DFT results

Crystal & Space group & System & Functional & Remark & Result \\
\hline
InGaZnO$_4$ in the amorphous phase & - & O atom (bonded to 3 In and 1 Zn; 3.41 Å from the defect) at an O vacancy (charge 0; the missing O was bonded to 2 Ga and 1 Zn; nearest metals Ga at 1.6 Å, Ga at 1.6 Å, Zn at 2.0 Å, Zn at 3.8 Å and In at 3.8 Å) & r2SCAN meta-GGA & such values missed their lab check; a learned potential made the glass & quadrupole coupling C_Q of ¹⁷O 2.51 MHz; field-gradient asymmetry η 0.21 \\
CHF$_2$CFCH$_2$F + F channel of gas-phase CHF$_2$CF$_2$CH$_2$F dissociation & - & parent molecule: 1,1,2,2,3-pentafluoropropane & PBE0-D3(BJ)//ωB97X-D3(BJ) & not checked against measurements & bond dissociation energy at 0 K 4.84 eV \\
interstitial O in non-crystalline Ga-Zn oxide of metal ratio Ga:Zn = 1:2 & - & at a site where it rests at charge 0 as a peroxide ion, with O bonded to Zn at 1.97 Å, Zn at 2.04 Å, Zn at 2.20 Å, and O bonded to Zn at 2.01 Å, Ga at 2.20 Å, Zn at 2.50 Å & HISS & a learned potential made the glass; not checked against measurements, and a related check on crystals missed; a single hole may be bound too weakly; one site in one model & transition level below conduction band (0/-1) 1.04 eV; transition level above valence band (0/-1) 2.67 eV \\
CH$_2$C* → CH$_2$* + C* on Mo(110) & - & - & harmonic transition-state theory on rev-vdW-DF2 & this method missed its lab check on barriers & log10 of the forward rate constant in s⁻¹ (200 °C) 1.1; log10 of the forward rate constant in s⁻¹ (300 °C) 3.2; log10 of the forward rate constant in s⁻¹ (400 °C) 4.7; log10 of the backward rate constant in s⁻¹ (300 °C, per site at unit coverages) 0.4 \\
gaseous CdBr2⁺ & - & doublet, cation of: cadmium dibromide & ωB97X-D3(BJ) & - & shortest Cd-Br distance (center to ligand) 2.348 Å; longest Cd-Br distance (center to ligand) 2.582 Å; Br-Cd-Br angle 180 degrees \\
single Ru adatom on Cu(111) with Mg in a quarter of its top layer & - & - & transition-state theory on r²SCAN+rVV10 & not checked against measurements; functionals disagree on its spin; the added element's arrangement is assumed; the prefactor is assumed, and may be tenfold off & rate per path of exchange with a surface atom (25 °C) 0.0049 s⁻¹; rate per path of exchange with a surface atom (100 °C) 4.7 s⁻¹; rate per path of exchange with a surface atom (250 °C) 12000 s⁻¹; rate per path of exchange with a surface atom (400 °C) 890000 s⁻¹ \\
the aqueous cleavage of the Si-O bond of Si(OSiH3)(OH)2-OSiH3 (a cluster model of SiO2) by HF & - & 4 further explicit waters, etchant at 1 mol/L, associative path & ωB97M-V/SMD//B3LYP-D4 & this method missed its lab check & electronic energy of the third transition state relative to the separated reactants (Si-O breaks) -33.6 kJ/mol; electronic energy of the product complex relative to the separated reactants -56.6 kJ/mol \\
gas-phase reaction P(NMe2)3 + HF → PF(NMe2)2 + HNMe2 & - & - & transition-state theory on r²SCAN-D4//PBE0-D3(BJ) & not checked against measurements; the barrier from the reactants' complex may be much higher & log10 of the rate per molecule in s⁻¹ under 100 Pa of the co-reactant (200 °C) -2.5; log10 of the rate per molecule in s⁻¹ under 100 Pa of the co-reactant (300 °C) -1.6; log10 of the rate per molecule in s⁻¹ under 100 Pa of the co-reactant (400 °C) -1.0 \\
sinoite (Si$_2$N$_2$O) & - & Ti incorporated on the Si sublattice ($\mathrm{Ti_{Si}}$), charge 0, atom: Si with 1 O at 1.62 Å and 3 N at 1.72 Å, 3.2 Å from the defect & r²SCAN ΔSCF & such values missed their lab check; the frozen core may make Si's shifts 10 to 20% too large & core-level Si 2p binding-energy shift (relative to the perfect crystal) -0.30 eV; initial-state part of the Si 2p shift (relative to the perfect crystal) -0.22 eV; final-state (screening) part of the Si 2p shift (relative to the perfect crystal) -0.08 eV \\
gaseous VOI3 & - & - & PBE0-D3(BJ) & - & V-O distance (centre to ligand) 1.539 Å; V-I distance (centre to ligand) 2.490 Å; intrinsic atomic orbital charge on the central V 0.97 e; Bader charge on the central V 1.73 e \\
non-crystalline In–Ga–Zn oxide with [In]:[Ga]:[Zn] = 1:2:1 & - & O atom (neighbours Ga at 1.83 Å (which has 4 O), Zn at 1.95 Å (4 O), In at 2.21 Å (6 O), Zn at 2.26 Å (4 O); 2.95 Å from the defect) at an O vacancy (charge 0; the missing O was bonded to 1 In, 1 Ga and 1 Zn; nearest metals Ga at 1.6 Å, Zn at 1.8 Å, In at 2.0 Å, Zn at 3.4 Å and Ga at 3.5 Å), broadening width 1 eV, energies corrected to reproduce the experimental peak in ZnO & r²SCAN with a full core hole & such values missed their lab check; a learned potential made the glass & onset of the O K-edge absorption (where the cross-section reaches 0.25 Mb) 532.11 eV; centroid of the O K-edge absorption (over 528 to 548 eV) 538.64 eV; peak energy of the O K-edge absorption (1st of 4 peaks) 533.6 eV; peak energy of the O K-edge absorption (2nd of 4 peaks) 535.3 eV; peak energy of the O K-edge absorption (3rd of 4 peaks) 537.7 eV; peak energy of the O K-edge absorption (4th of 4 peaks) 539.5 eV \\
an isolated pair of neutral He and Ti atoms & - & lowest electronic state found, classical scattering by the repulsive part of the potential, by centre-of-mass energy & scalar-relativistic MP2 & not checked against measurements & momentum-transfer cross section (at 100 eV) 1.24 Å²; momentum-transfer cross section (at 300 eV) 0.574 Å²; momentum-transfer cross section (at 1000 eV) 0.215 Å²; momentum-transfer cross section (at 3000 eV) 0.0674 Å² \\
Si–H bond scission by HF(aq) in the SiH(GeH$_3$)$_2$–H cluster model of SiGe & - & explicit solvation by 3 further H2O, 1 mol dm⁻³ etchant, by an associative mechanism & ωB97M-V/C-PCM//B3LYP-D4 & this method missed its lab check; the change with temperature is unreliable & log10 of the Eyring rate per bond in s⁻¹ (80 °C, 1 mol/L of etchant) -3.1 \\
monoclinic ZrO2 & P21/c & interstitial H next to interstitial H, charge +1, spin 1/2, about C1 symmetry, nucleus: Zr with 7 O at 2.04 to 2.32 Å, 4.0 Å from the atom with the most spin & DD-PBE0 on HSE06 geometries & this charge is never the stable one & net spin on the atom (in its Voronoi cell) 0.027 electrons \\
L10 TiGa & P4/mmm & r2SCAN structure & GGA-PBEsol & - & product ρλ of resistivity and mean free path (constant mean free path, along a) 8.60 ×10⁻¹⁶ Ω m²; product ρλ of resistivity and mean free path (constant mean free path, along c) 12.2 ×10⁻¹⁶ Ω m²; product ρλ of resistivity and mean free path (constant mean free path, from the conductivity's mean over directions) 9.53 ×10⁻¹⁶ Ω m² \\
non-crystalline In–Ga–Zn oxide with [In]:[Ga]:[Zn] = 2:1:1 & - & defectless & HSE06 on r²SCAN geometries & such values missed their lab check; a learned potential made the glass & mean size of the quadrupole coupling C_Q of ⁶⁷Zn (highest of 7 quenched samples) 26.8 MHz; scatter (1σ) of the mean size of the quadrupole coupling C_Q of ⁶⁷Zn (over 7 quenched samples) 2.4 MHz; mean size of the quadrupole coupling C_Q of ⁷¹Ga (mean over 7 quenched samples) 16.5 MHz; mean size of the quadrupole coupling C_Q of ⁷¹Ga (lowest of 7 quenched samples) 14.4 MHz; mean size of the quadrupole coupling C_Q of ⁷¹Ga (highest of 7 quenched samples) 17.8 MHz; scatter (1σ) of the mean size of the quadrupole coupling C_Q of ⁷¹Ga (over 7 quenched samples) 1.2 MHz \\
rutile GeO$_2$ & P4$_2$/mnm & C incorporated on the O sublattice ($\mathrm{C_{O}}$) & G₀W₀@r²SCAN + r²SCAN relaxation energies & the host's gap may be too narrow; not converged with the cell's size; not checked against measurements & transition level above valence band (0/-1) 2.37 eV \\
methylated a-SiO$_2$ slab modeling SiOCH, bearing 2.8 Si-CH$_3$ groups and 1.4 OH groups per nm² & - & (ethylcyclopentadienyl)(pyrrolyl)ruthenium adsorbed on a full inhibitor layer of bis(dimethylamino)dimethylsilane (bound by SiMe2(NMe2)2 + H* → SiC4H12N* + C2H7N; 0.7 per nm²), 1.45 nm² supercell & transition-state theory on r²SCAN+rVV10 & not checked against measurements; one patch of a glass that a learned potential made; the slab may have a lower form; with estimated vibrations & Arrhenius activation energy of molecular desorption (250 °C) 0.58 eV; log10 of the prefactor of molecular desorption in s⁻¹ (250 °C) 18.0; log10 of the rate constant of molecular desorption in s⁻¹ (150 °C) 11.0; log10 of the rate constant of molecular desorption in s⁻¹ (250 °C) 12.3 \\
Al2O3 & - & recoiling O atom, corundum structure, bonded to 4 Al, 190-atom cell at 0 K, kicked about 3° off the line of one of its bonds, away from that neighbour, 45° from pointing at a bonded neighbour, 60° from the c axis, on a line that passes 1.0 Å from the O atom 4.5 Å ahead & r²SCAN molecular dynamics & - & greatest kinetic energy of any other atom (after a recoil of 35.7 eV) 2.4 eV \\
amorphous Ga-Zn oxide (Ga:Zn = 5:1) & - & O atom (bonded to 3 Ga; 3.14 Å from the defect) at an O vacancy holding one H (charge -1; as H on metal; the missing O was bonded to 2 Ga and 1 Zn; nearest metals Ga at 1.2 Å, Ga at 1.8 Å, Zn at 2.5 Å, Ga at 3.3 Å and Ga at 3.3 Å) & HSE06 on r²SCAN geometries & such values missed their lab check; a learned potential made the glass; metals trap two of the electrons, and in HSE06 such forms are almost never as stable as charge +1 & quadrupole coupling C_Q of ¹⁷O 6.84 MHz \\
the gas-phase reaction TaCl4Br → TaCl3Br + Cl & - & - & PBE0-D3(BJ) & - & bond dissociation enthalpy at 298 K 349.9 kJ/mol; reaction entropy at 298 K and 1 bar 150 J/(mol K) \\
Zn-V co-doped wurtzite AlN with 4.17% Zn and 2.08% V on the cation sites & - & zero external stress, random alloy modelled by one Al$_{45}$Zn$_2$VN$_{48}$ SQS & r²SCAN+rVV10 & this method missed its lab check & optical permittivity perpendicular to c 4.45; optical permittivity along c 4.71 \\
Pt & Fm$\bar{3}$m & interstitial F ($\mathrm{F_{i}}$), lowest-energy site, F coordinated by 4 Pt, relative to gas-phase F$_2$ & RPBE on rescaled r²SCAN geometries & not checked against measurements; run without spin, though r2SCAN would give the crystal moments & solution energy (without zero-point energy) 2.63 eV; solution energy (with zero-point energy from r2SCAN) 2.66 eV \\
non-crystalline In–Ga–Zn oxide with [In]:[Ga]:[Zn] = 1:1:2 & - & O atom (neighbours Ga at 1.85 Å (which has 4 O), Zn at 1.96 Å (4 O), Zn at 2.06 Å (4 O), In at 2.27 Å (6 O); 2.86 Å from the defect) at an O vacancy (charge +2; the missing O was bonded to 1 In, 1 Ga and 2 Zn; nearest metals Zn at 2.4 Å, In at 2.4 Å, Zn at 2.6 Å, Ga at 2.8 Å and Ga at 3.6 Å) & r²SCAN with a full core hole & such values missed their lab check; a learned potential made the glass; includes a lasting rearrangement of the glass & shift of the onset of the O K-edge absorption (relative to the same atom without the defect) -0.11 eV; shift of the centroid of the O K-edge absorption (relative to the same atom without the defect) 0.32 eV \\